InGaZnO4 (P2/m), Pt on Ga's site, Ga and Zn ordered in rows, charge +1, atom: Ga with 5 O at 1.89 to 2.19 Å, 3.2 Å from the defect / HSE06 ΔSCF on r²SCAN geometries (remark: such values missed their lab check, which had only other elements) / core-level Ga 2p binding-energy shift (relative to the perfect crystal) 0.67 eV
Si–O bond cleavage in Si(OH)3-OSi(OSiH3)3 (a cluster model of SiO2) by F⁻ in aqueous solution, 3 further explicit waters, etchant at 1 mol/L, associative path / r²SCAN-D4/SMD//B3LYP-D4 (remark: this method missed its lab check) / Gibbs energy of the reactant complex relative to the separated reactants (25 °C) 0.1 kJ/mol / Gibbs energy of the first transition state relative to the separated reactants (Si-F forms, 25 °C) 24.6 kJ/mol / Gibbs energy of the intermediate relative to the separated reactants (adduct, 25 °C) 11.5 kJ/mol / Gibbs energy of the second transition state relative to the separated reactants (Si-O breaks, 25 °C) 36.6 kJ/mol / Gibbs energy of the product complex relative to the separated reactants (25 °C) 19.3 kJ/mol
monoclinic HfO2 (P21/c), interstitial Rh, net spin 1 μB at charge +2 and 0 μB at charge +1 / r2SCAN (remark: the host also self-traps holes; such barriers missed their lab check, and real ones can be far lower) / classical capture barrier from the configuration-coordinate curves (hole capture at charge +1) 0.16 eV / Marcus capture barrier (hole capture at charge +1) 0.11 eV
amorphous SiO2 with 4.1 OH per nm², carrying the product of O-H* + Mo(PhEt)2 → O-Mo(PhEt)(PhEt·H)*, reaction Mo(PhEt)(PhEt·H)* + H2 → MoH(PhEt)* + PhEt·H2, 1.45 nm² cell, gas at 10 Pa / transition-state theory on r²SCAN+rVV10 (remark: not checked against measurements; a lower path may exist; one patch of a glass that a learned potential made; the precursor's own reaction is doubtful; the slab has a lower form; with estimated vibrations) / log10 of the net rate per site in s⁻¹, ignoring competing reactions (150 °C) -12.6 / log10 of the net rate per site in s⁻¹, ignoring competing reactions (250 °C) -8.7 / log10 of the net rate per site in s⁻¹, ignoring competing reactions (350 °C) -6.1 / log10 of the net rate per site in s⁻¹, ignoring competing reactions (450 °C) -4.2
a vacancy of Sn in free-standing monolayer SnS (puckered) / rev-vdW-DF2 (remark: such values missed their lab check) / transition level above valence band (0/-2) 0.61 eV / transition level below conduction band (0/-2) 0.90 eV / transition level relative to the vacuum level (0/-2) -4.18 eV
6-monolayer-thick MoSe2 film stacked AbA/BcB/AbA/BcB/AbA/BcB from bottom to top, sites lettered from the bottom, anions in capitals / HSE06 on r²SCAN+rVV10 geometries (remark: not checked against measurements) / computed band gap 1.49 eV
hexagonal BN, substitutional Fe impurity at the B site (Fe_B) / HSE06 (remark: this method missed its lab check on levels) / zero phonon line (hole capture at charge -1) 3.68 eV / relaxation energy (hole capture at charge -1) 0.43 eV / mean phonon energy (hole capture at charge -1) 124 meV / classical barrier to nonradiative capture (hole capture at charge -1) 6.10 eV / emission peak if radiative (hole capture at charge -1) 3.25 eV / emission width at 300 K (hole capture at charge -1) 0.55 eV
C solute at the (10-12)[1-210] symmetrical tilt grain boundary in hcp Ru, substituting for Ru 1.3 Å from the boundary plane, one solute atom per 0.69 nm² / r2SCAN (remark: this method missed its lab check; the solute relaxes over 1 Å off that site) / segregation energy from an interstitial site in bulk Ru (negative if bound) 0.81 eV